{"compound": "ordered ThAs₀.₅P₀.₅", "space_group": "P4/mmm, No. 123", "method": "r2SCAN", "cell volume per atom [Å3/atom]": 23}
{"compound": "thorium iron boride (ThFeB₄)", "space_group": "Cmmm, No. 65", "method": "r2SCAN", "cell volume per atom [Å3/atom]": 11}